Calculated properties

Crystal  System  Theory  Remark  Ground-state IAO charge of N [e]
SiO2 layer on the (1-100) surface of GaN  N atom (bonded to 3 Ga at 1.92 to 1.93 Å; 0.0 Å from the defect's centre; 1.0 Å into the GaN from the interface) at an N dangling bond (backed by three Ga) (charge 0; spin moment 1 μB; 1.0 Å into the GaN from the interface) in a stack  hybrid DFT (HSE06)  one small model of the interface  -0.57